optB88-vdW//rev-vdW-DF2 gives the elementary step *H2O + *O → 2 *OH over Ru(0001) (remark: the same calculation in rev-vdW-DF2 missed its lab check) an energy barrier measured from the isolated adsorbed reactants of 0.54 eV.

r2SCAN+rVV10//rev-vdW-DF2 gives the reaction CH3C(C)O* + O* → CH2C(C)O* + OH* on the Mo(110) surface (remark: the same calculation in rev-vdW-DF2 missed its lab check) an energy barrier measured from the isolated adsorbed reactants of 1.52 eV.